First-principles data

ZrFe4Au in F-43m, biaxial ε∥ = -1.5%, (001) plane | EAM (force field) | energy relative to the unstrained cell: 5.800 meV/atom | mean in-plane stress, positive in tension: -4.673 GPa
W3Te in Pm-3n, same cell size and shape as Nb3Te | HSE | density of states within about 0.2 eV of the Fermi level: 0.565 states/eV per atom